Simulation summary

When Cd₆SSe₅ [P3m1] is calculated with PBEsol, the formation energy is -0.6 eV per atom.
We ran PBEsol on Cu₃Ir [C2/m] and found that its formation energy is 0.1 eV per atom.
We ran PBEsol on TiSi₂O₆ [C2] and found that its formation energy is -2.9 eV per atom.
We ran PBE on gamma-P₃N₅ [Imm2] and found that its formation energy is -0.2 eV per atom. Experimentally, P3N5 (phase not stated) has a formation enthalpy of -71.4 kcal/mol (298 K).
We ran LDA on PbSe [I4/mmm] and found that its formation energy is -0.5 eV per atom. As measured, PbSe (Fm-3m) has a formation enthalpy of -98.5 kJ/mol (298.15 K, mean of electrochemical cell and calorimetry values).
When NbTaCs₂O₆ [P4/mmm] is calculated with r2SCAN, the formation energy is -2.5 eV per atom.
We ran PBEsol on TiZrSr₂O₆ [P4mm] and found that its formation energy is -3.3 eV per atom.
When TiSnPb₂O₆ [P4/mmm] is calculated with SCAN (remark: doubtful: it includes the strain energy of another functional's geometry), the formation energy is -2.1 eV per atom.
When Sr₂NBr [R3̄m] is calculated with PBE+D4, the formation energy is -1.4 eV per atom.
We ran PBE on Hf3Zr2Si4N [R3m] (remark: doubtful: it includes the strain energy of another functional's geometry) and found that its formation energy is -0.7 eV per atom.
When Nb₂CAs MAX phase [P6₃/mmc] is calculated with r2SCAN, the formation energy is -0.8 eV per atom.
When Zn₄S₃Te [Cm] is calculated with PBE, the formation energy is -0.7 eV per atom.